DFT results

Ba3In4Bi4 (space group Immm), (121) face by RPBE (remark: on (121), next to Ba) → barrier to splitting adsorbed CO2 in RPBE 1.49 eV, barrier to splitting gaseous CO2 in RPBE 1.271 eV, energy of CO2's fragments side by side in RPBE 0.91 eV, transition-state energy for splitting CO2 in RPBE 1.27 eV
LaZnAl (space group C2/m), (001) face by RPBE (remark: on (001), C next to La and Zn, O to Al and La) → barrier to splitting adsorbed CO2 in RPBE 0.89 eV, energy of CO2's fragments side by side in RPBE -1.27 eV, transition-state energy for splitting CO2 in RPBE -0.64 eV
Ti5Sn (space group Cmmm), (010) face by RPBE (remark: on the Ti side of (010), next to Ti) → barrier to splitting adsorbed CO2 in RPBE 0.37 eV, energy of CO2's fragments side by side in RPBE -5.55 eV
LuNiGa4 (space group Cmcm), (112) face by RPBE (remark: on (112), C next to Ni, O to Ga and Lu) → barrier to splitting adsorbed CO2 in RPBE 0.62 eV, barrier to splitting gaseous CO2 in RPBE 0.226 eV, energy of CO2's fragments side by side in RPBE -0.95 eV, transition-state energy for splitting CO2 in RPBE 0.23 eV
Ba3Ge5 (space group Cmcm), (111) face by RPBE (remark: on (111), next to Ba) → barrier to splitting adsorbed CO2 in RPBE 1.01 eV, energy of CO2's fragments side by side in RPBE -0.28 eV, transition-state energy for splitting CO2 in RPBE -0.23 eV
Y2GaAs (space group Cmcm), (010) face by RPBE (remark: on the Y side of (010), next to Ga and Y) → barrier to splitting adsorbed CO2 in RPBE 0.80 eV, transition-state energy for splitting CO2 in RPBE -0.86 eV
LaZn11 (space group I41/amd), (210) face by RPBE (remark: on (210), C next to Zn, O to La and Zn) → barrier to splitting adsorbed CO2 in RPBE 0.49 eV, barrier to splitting gaseous CO2 in RPBE 0.185 eV, transition-state energy for splitting CO2 in RPBE 0.18 eV
BaPtGe3 (space group I4mm), (100) face by RPBE (remark: on (100), C next to Ge, O to Ba and Ge) → barrier to splitting adsorbed CO2 in RPBE 1.11 eV, barrier to splitting gaseous CO2 in RPBE 0.662 eV, transition-state energy for splitting CO2 in RPBE 0.66 eV
YZn11 (space group I41/amd), (210) face by RPBE (remark: on (210), C next to Zn, O to Y and Zn) → barrier to splitting adsorbed CO2 in RPBE 0.55 eV, barrier to splitting gaseous CO2 in RPBE 0.267 eV, energy of CO2's fragments side by side in RPBE -0.05 eV, transition-state energy for splitting CO2 in RPBE 0.27 eV
Ti4MoCo (space group Cmmm), (010) surface by RPBE (remark: on (010), C next to Mo and Ti, O to Ti) → barrier to splitting adsorbed CO2 in RPBE 0.46 eV, energy of CO2's fragments side by side in RPBE -4.04 eV